Simulation summary

When an MFM capacitor at V = 0 (film: Pca21 Hf0.5Zr0.5O2 (001), both electrodes: TiN (111) with Ti termination) (8 cation planes thick, ordered alloy, rock-salt TiN strained to fit the film, abrupt single-domain model, polarization counted from cubic fluorite, with 1/2 H added for each outermost cation at its top interface, polarized toward the top interface, planes counted from the interface that the polarization points away from) is calculated with r2SCAN+rVV10 (remark: not checked against measurements), the Bader charge averaged over the cations in cation plane 7 is 2.66 e and the Bader charge averaged over the cations in cation plane 8 is 2.13 e.

When an Y monovacancy next to a Hf atom occupying an Y lattice site (V_Y–Hf_Y) in cubic Y2O3 [Ia-3, no. 206] (charge -1, spin 1/2, on the Y site with 6 O at a mean 2.28 Å and the Y site with 6 O at a mean 2.28 Å, about C1 symmetry, nucleus: Y with 6 O at 2.11 to 2.40 Å, 2.4 Å from the atom with the most spin) is calculated with hybrid DFT (HSE06) (remark: this charge is never the stable one), the atomic spin population (Voronoi partitioning) is -0.005 electrons, the spin-up minus spin-down s occupation in the atom's PAW sphere is -0.001 electrons, the spin-up minus spin-down p occupation in the atom's PAW sphere is -0.002 electrons, the d-orbital spin population in the atom's PAW sphere is -0.006 electrons and the f component of the site's PAW-sphere spin magnetisation is 0.001 electrons.

When a free-standing 1.1 nm thick (100) film of intermetallic CuAl2 [I4/mcm, no. 140] (atomic layers: 11, termination: Al on both faces, as-cut spacing to next Al layer: 1.09 Å, adsorbate: ordered N on top face, coverage: 3.5 atoms/nm², temperature: 300 K, transport direction: [001]) is calculated with DFT (r2SCAN) (remark: not checked against measurements; partly reconstructed from the ideal cut), the G_ball/W (ΔEF = -0.2 eV) is 9.02 G₀/nm, the G_ball/W (ΔEF = -0.1 eV) is 8.81 G₀/nm, the G_ball/W (ΔEF = +0.1 eV) is 7.33 G₀/nm and the G_ball/W (ΔEF = +0.2 eV) is 7.83 G₀/nm.

When an O atom (bonded to 3 Ga; 2.76 Å from the defect) (the higher in shift of 2 such) at an O vacancy holding one H (charge +1; as H on metal; the missing O was bonded to 3 Ga; nearest metals Ga at 1.9 Å, Ga at 2.2 Å, Ga at 2.6 Å, Ga at 2.7 Å and Ga at 2.9 Å) in Ga2O3 in the amorphous phase is calculated with DFT (r2SCAN) (remark: not checked against measurements; a learned potential made the glass; without the cell's charged background, about 0.2 eV higher per unit of positive charge; with the core hole its sign may differ), the O 1s XPS binding energy shift (initial-state approximation) referenced to the mean of all O sites in the defect-free film is 0.53 eV and the change in the atom's initial-state O 1s binding energy on introducing the defect is 0.06 eV.

When a free-standing 0.62 nm thick (010) film of titanium silicide (TiSi2) [Fddd, no. 70] (at 300 K with current in the [100] direction, ordered nitrogen adatoms on the upper surface at 4.9 per nm², 9 atomic planes, both surfaces ending in silicon and cut 0.72 Å above the nearest underlying titanium plane, axes a, b, c in order of increasing length) is calculated with RPBE on rescaled r2SCAN geometries (remark: not checked against measurements; partly reconstructed from the ideal cut), the width-normalized ballistic conductance is 2.38 G₀/nm, the area-specific ballistic conductance G_bal/A is 0.296 ×10¹⁵ S/m², the (G_bal/A)/(G_bal/A)_bulk is 0.448, the conductivity ratio σ/σ_bulk assuming equal, constant relaxation times is 0.210 and the fraction of the adsorbate-free film's ballistic conductance along the same lattice direction is 0.599.

When a Mg atom occupying an Al lattice site next to a C atom occupying an Al lattice site (Mg_Al–C_Al) in alpha-Al2O3 (charge -1, spin 1/2, about C1 symmetry, nucleus: C with 3 O at 1.37 to 1.41 Å, part of the defect and with the most spin) is calculated with hybrid DFT (HSE06), the smallest-magnitude principal value of the ¹³C hyperfine tensor is 447 MHz, the A(¹³C) principal value (second largest in magnitude) is 448 MHz, the A(¹³C) principal value (largest in magnitude) is 694 MHz and the core spin-polarisation contribution to the ¹³C Fermi contact term is -87.2 MHz.

We ran r2SCAN+rVV10 on polar orthorhombic (Pca21) ZrO2 with Zn on 3.12% of the cation sites and W on 3.12% of the cation sites (all stresses relaxed to zero, one SQS model Zr30ZnWO64, homogeneous (not domain-wall) switching with polar and spacer layers swapped) (remark: not checked against measurements; the band's highest image may be no saddle; another path to the same state is lower) and found that its polarization switching barrier is 86.9 meV per formula unit.

We ran r2SCAN with a full core hole on an O atom (of a hydroxyl; neighbours Ga at 1.97 Å (which has 5 O), Ga at 1.99 Å (5 O), Zn at 2.37 Å (5 O); H at 0.990 Å; 0.99 Å from the defect) at interstitial H (charge +1; as a hydroxyl; nearest metals Ga at 2.3 Å, Ga at 2.5 Å, Ga at 2.5 Å, In at 2.6 Å and Zn at 3.0 Å) in amorphous mixed oxide of indium, gallium and zinc in the atomic proportions 2:2:1 (remark: such values missed their lab check; a learned potential made the glass) and found that its shift in the O K-edge absorption threshold with respect to the same atom without the defect is 1.94 eV and its O K-edge absorption centroid shift relative to the same atom without the defect is 0.84 eV.